Calculated properties

* ScHf2VC4 (space group P2/m), -1.5% biaxial strain in the (010) plane: SevenNet-0 (machine-learned potential) V/N 11.5 Å^3/atom